Calculated properties

According to DFT-PBE, trigonal AgInOTe in P3m1 (on the lattice of AgInOSe) has a density of states within about 0.2 eV of the Fermi level of 0.432 states/eV per atom.